With harmonic transition-state theory on r²SCAN+rVV10//rev-vdW-DF2, we obtain for the reaction MoCp(CO)2(NO)* → MoCp(CO)(NO)* + CO* on Mo(110) precovered with 6.8 O per nm² (1.75 nm² cell) (remark: the same calculation in rev-vdW-DF2 missed its lab check on clean surfaces' barriers; an adsorbed state may be short-lived; the barrier may be too high, as the path starts above the reactants' lowest state; may be too fast, as any rise to the separated fragments isn't counted) a log10 of the rate constant of the forward reaction in s⁻¹ at 200 °C of 4.6, a log10 of the rate constant of the forward reaction in s⁻¹ at 300 °C of 6.2 and a log10 of the rate constant of the forward reaction in s⁻¹ at 400 °C of 7.3.
With harmonic transition-state theory on rev-vdW-DF2, we obtain for the step HCOOH* + F* → HCOO* + HF* on Ir(211) with a preadsorbed F coverage of 12.8 nm⁻² (1.09 nm² cell) (remark: this method missed its lab check on clean surfaces' barriers; the layer rearranges into a higher form than its reference, and a lower one may exist) a lg(k_f/s⁻¹) at 200 °C, site-normalised, unit coverages of 2.3, a lg(k_f/s⁻¹) at 300 °C, site-normalised, unit coverages of 4.2 and a lg(k_f/s⁻¹) at 400 °C, site-normalised, unit coverages of 5.5.